Computed values

1. Cs2Ti5O11 (C2/m), gap: own, wavelength: 589, thickness: 500: r2SCAN with independent particles and r2SCANh's gap spread in the absorption edge across light polarizations 0.36 eV, α at λ = 589 nm 0.00 per μm, theoretical maximum solar cell efficiency for a film 500 nm thick 0.0 %, high-frequency dielectric constant ε_∞ in the independent-particle approximation 3.97, Abbe number 24.5
2. chalcopyrite GeMgP₂: r2SCAN+rVV10 with independent particles and HSE06's gap spread in the absorption edge across light polarizations 0.14 eV, high-frequency dielectric constant ε_∞ in the independent-particle approximation 8.27, theoretical maximum solar cell efficiency for a film 500 nm thick 5.2 %, α at λ = 589 nm 0.00 per μm
3. CuNbO3 (C2/m), gap: HSE06, wavelength: 589, thickness: 500: r2SCAN with independent particles and HSE06's gap spread in the absorption edge across light polarizations 0.04 eV, α at λ = 589 nm 0.00 per μm, theoretical maximum solar cell efficiency for a film 500 nm thick 11.8 %, high-frequency dielectric constant ε_∞ in the independent-particle approximation 5.12
4. N₃PZn₂ (Cmc2₁, No. 36), gap: HSE06, wavelength: 589, thickness: 500: r2SCAN with independent particles and HSE06's gap spread in the absorption edge across light polarizations 0.10 eV, α at λ = 589 nm 0.00 per μm, theoretical maximum solar cell efficiency for a film 500 nm thick 0.0 %, high-frequency dielectric constant ε_∞ in the independent-particle approximation 4.59, Abbe number 40.2
5. InNaO₈W₂ (P2/c, No. 13), gap: HSE06, wavelength: 589, thickness: 500: r2SCAN with independent particles and HSE06's gap spread in the absorption edge across light polarizations 0.07 eV, α at λ = 589 nm 0.00 per μm, theoretical maximum solar cell efficiency for a film 500 nm thick 0.0 %, high-frequency dielectric constant ε_∞ in the independent-particle approximation 4.22, Abbe number 28.9
6. willemite-type GeO₄Zn₂, gap: own, wavelength: 589, thickness: 500: r2SCAN with independent particles and r2SCAN's gap spread in the absorption edge across light polarizations 0.02 eV, α at λ = 589 nm 0.00 per μm, theoretical maximum solar cell efficiency for a film 500 nm thick 7.0 %, high-frequency dielectric constant ε_∞ in the independent-particle approximation 3.33
7. Lu4Al2O9 (P21/c), gap: HSE06, wavelength: 589, thickness: 500: r2SCAN with independent particles and HSE06's gap spread in the absorption edge across light polarizations 0.10 eV, α at λ = 589 nm 0.00 per μm, theoretical maximum solar cell efficiency for a film 500 nm thick 0.0 %, high-frequency dielectric constant ε_∞ in the independent-particle approximation 3.37, Abbe number 52.9
8. CoFe₈O₁₆Zn₃ (Cm, No. 8), gap: own, wavelength: 589, thickness: 50: r2SCAN+U with independent particles and r2SCAN+U's gap spread in the absorption edge across light polarizations 0.16 eV, α at λ = 589 nm 2.51 per μm, theoretical maximum solar cell efficiency for a film 50 nm thick 6.1 %, high-frequency dielectric constant ε_∞ in the independent-particle approximation 5.31
9. InS₆Sb₃ (Cmc2₁, No. 36): r2SCAN+rVV10 with independent particles and HSE06's gap spread in the absorption edge across light polarizations 0.17 eV, high-frequency dielectric constant ε_∞ in the independent-particle approximation 9.06, theoretical maximum solar cell efficiency for a film 500 nm thick 20.9 %, α at λ = 589 nm 1.85 per μm
10. chalcopyrite AgAlTe₂: r2SCAN with independent particles and HSE06's gap spread in the absorption edge across light polarizations 0.18 eV, high-frequency dielectric constant ε_∞ in the independent-particle approximation 7.29
11. SeSi (Pnma, No. 62): r2SCAN with independent particles and HSE06's gap spread in the absorption edge across light polarizations 0.74 eV, high-frequency dielectric constant ε_∞ in the independent-particle approximation 14.11, theoretical maximum solar cell efficiency for a film 30 nm thick 3.51 %, α at λ = 589 nm 26.17 per μm
12. Cd₂P₂Sr (P-3m1, No. 164): r2SCAN with independent particles and HSE06's gap spread in the absorption edge across light polarizations 0.09 eV, high-frequency dielectric constant ε_∞ in the independent-particle approximation 9.43
13. IO₆PbRb (P6₃22, No. 182), gap: HSE06, wavelength: 589, thickness: 500: r2SCAN with independent particles and HSE06's gap spread in the absorption edge across light polarizations 0.01 eV, α at λ = 589 nm 0.00 per μm, theoretical maximum solar cell efficiency for a film 500 nm thick 0.6 %, high-frequency dielectric constant ε_∞ in the independent-particle approximation 3.23, Abbe number 23.6
14. ZnWO4 (P2/c), gap: HSE06, wavelength: 589, thickness: 500: r2SCAN with independent particles and HSE06's gap spread in the absorption edge across light polarizations 0.24 eV, α at λ = 589 nm 0.00 per μm, theoretical maximum solar cell efficiency for a film 500 nm thick 0.0 %, high-frequency dielectric constant ε_∞ in the independent-particle approximation 4.88, Abbe number 26.4
15. orthorhombic CdP₂: r2SCAN with independent particles and HSE06's gap spread in the absorption edge across light polarizations 0.03 eV, high-frequency dielectric constant ε_∞ in the independent-particle approximation 8.33 [lab value: CdP2 (tetragonal): electronic permittivity = 8.1 (single crystal, in the basal plane, 300 K, infrared reflectivity oscillator fit)]
16. Hg₂O₄W (C2/c, No. 15), gap: G0W0, wavelength: 589, thickness: 500: r2SCAN with independent particles and G0W0's gap spread in the absorption edge across light polarizations 0.33 eV, α at λ = 589 nm 0.00 per μm, theoretical maximum solar cell efficiency for a film 500 nm thick 0.8 %, high-frequency dielectric constant ε_∞ in the independent-particle approximation 5.15, Abbe number 15.6